First-principles data

r2SCAN+rVV10 gives a C atom (in C4F5; bonded to 2 C) of reacted hexafluorobutadiene (split into C4F5 (on Hf and O) and F (on Hf)) on bare monoclinic HfO2(-111) (coverage 0.76 per nm²) (remark: other products may be lower) a minimum C–C bond length of 1.28 Å, a longest C–C bond of 1.30 Å and a height h above the top non-H atom of the adsorbate-free slab of 3.1 Å.
r2SCAN+rVV10 gives a surface C atom (bonded to 3 C; level with the surface's top heavy atom; one of 16 alike) of bare diamond(100), with symmetric dimers (2×1) a minimum C–C bond length of 1.37 Å and a longest C–C bond of 1.51 Å.
r2SCAN+rVV10 gives a C atom (bonded to 2 C and F, and to 2 Mo of the surface) of intact adsorbed hexafluorobutadiene on bare Mo(110) slab (adsorbed at an areal density of 0.89/nm²) (remark: at best metastable, as a reacted form is lower) a minimum C–C bond length of 1.43 Å, a longest C–C bond of 1.52 Å, a bonded C–F distance of 1.54 Å, a shortest adsorbate–surface C–Mo distance of 2.31 Å, a longest C–Mo bond length to the surface of 2.33 Å and a height h above the top non-H atom of the adsorbate-free slab of 1.9 Å.
r2SCAN+rVV10 predicts that a C atom (in C14H17Ru; bonded to 3 C, and to Ir of the surface) of reacted Ru(EtCp)2 (split into C14H17Ru (on Ir) and H (on Ir)) on bare Ir(111) slab (adsorbed at an areal density of 0.98/nm²) (remark: other products may be lower) has a minimum C–C bond length of 1.44 Å, a longest C–C bond of 1.52 Å, a bond length between adsorbate C and surface Ir of 2.21 Å and a height h above the top non-H atom of the adsorbate-free slab of 2.2 Å.
r2SCAN+rVV10 gives a C atom (in a molecule with no bond to the surface; bonded to 2 C; one of 2 alike) of intact adsorbed 3-hexyne on amorphous SiO2 with 4.1 OH per nm² (coverage 0.69 per nm²) (remark: one small patch, and a learned potential made the glass; the surface is metastable, as it has a lower form) a minimum C–C bond length of 1.21 Å, a longest C–C bond of 1.46 Å and a height h above the top non-H atom of the adsorbate-free slab of 1.3 Å.
r2SCAN+rVV10 gives a C atom (in C10H9Ru; bonded to 2 C and Ru, and to Ru of the surface) of reacted RuCp2 (split into C10H9Ru (on Al and Ru) and H (on Ru)) on bare RuAl(110) (coverage 1.00 per nm²) (remark: other products may be lower) a minimum C–C bond length of 1.44 Å, a longest C–C bond of 1.46 Å, a bonded C–Ru distance of 2.35 Å, a bond length between adsorbate C and surface Ru of 2.05 Å and a height h above the top non-H atom of the adsorbate-free slab of 1.9 Å.
r2SCAN+rVV10 gives a C atom (bonded to 2 C, and to 2 Ru of the surface; one of 2 alike) of intact adsorbed 3-hexyne on (0001) face of ruthenium with 25% of its hcp hollows filled by oxygen in a 2×2 superstructure (adsorbed at an areal density of 0.99/nm²) a minimum C–C bond length of 1.38 Å, a longest C–C bond of 1.50 Å, a shortest adsorbate–surface C–Ru distance of 2.06 Å, a longest C–Ru bond length to the surface of 2.20 Å and a height h above the top non-H atom of the adsorbate-free slab of 0.6 Å.
r2SCAN+rVV10 gives a C atom (bonded to 2 C and N, and to W of the surface) of intact adsorbed aniline on bare W(110) slab (adsorbed at an areal density of 0.88/nm²) a minimum C–C bond length of 1.43 Å, a longest C–C bond of 1.46 Å, a bonded C–N distance of 1.45 Å, a bond length between adsorbate C and surface W of 2.48 Å and a height h above the top non-H atom of the adsorbate-free slab of 2.1 Å.